Simulation summary

When CsNaTe (P4/nmm) is calculated with rSCAN, the V/N is 40.7 Å³ per atom.
When BaSrCl4 (Pmmn) (2 + 2 superlattice) is calculated with DFT-PBE, the V/N is 31.2 Å³ per atom.
When monoclinic In4AsPSb2 (Pm, no. 6) ((1,1) superlattice) is calculated with DFT-r2SCAN, the V/N is 31.1 Å³ per atom.
We ran DFT-PBE on trigonal Al3SbAs2 (P3m1, no. 156) and found that its V/N is 25.7 Å³ per atom.
We ran DFT-PBEsol on Ni4SiGe3 (Pm) and found that its V/N is 12.8 Å³ per atom.
We ran PBE+D3(BJ) on ZrTiCl8 (P-1) (2 + 2 superlattice) and found that its V/N is 26.0 Å³ per atom.
We ran DFT-r2SCAN on cubic Laves phase SrPt2 and found that its V/N is 20.0 Å³ per atom.
We ran DFT-PBEsol on tetragonal Mn2Cu2Cd2AlIn (P4mm, no. 99) ((1,1) superlattice) and found that its V/N is 15.3 Å³ per atom.
When trigonal ordered HgTe0.5Se0.5 (P3m1, no. 156) is calculated with DFT-PBE, the V/N is 34.2 Å³ per atom.
When monoclinic ordered Si0.375Ge0.375Sn0.25 (Pm, no. 6) ((1,1) superlattice) is calculated with DFT-PBEsol, the V/N is 24.4 Å³ per atom.
When hexagonal nickel nitride (Ni3N) (P6_322, no. 182) is calculated with MACE-MPA-0 (machine-learned potential), the V/N is 9.6 Å³ per atom.
We ran PBE+D3(BJ) on monoclinic MoReS2TeSe (Pm, no. 6) ((2,2) superlattice) and found that its V/N is 19.0 Å³ per atom.
We ran DFT-PBEsol on trigonal BAlAs2 (P3m1, no. 156) and found that its V/N is 18.0 Å³ per atom.
We ran DFT-PBEsol on monoclinic In2GaAsPSb (Pm, no. 6) ((1,1) superlattice) and found that its V/N is 27.4 Å³ per atom.
When SnGe3S2Te2 (Pm) is calculated with DFT (LDA), the V/N is 23.5 Å³ per atom.
When trigonal TaWCN (P3m1, no. 156) ((3,3) superlattice) is calculated with DFT (LDA), the V/N is 12.5 Å³ per atom.